Calculated properties

When YbBi2O4I (space group P4/mmm, No. 123) is calculated with PBEsol, the bulk modulus is 57 GPa.
We ran LDA on LiTiCoSn (space group F-43m, No. 216) and found that its bulk modulus is 146 GPa.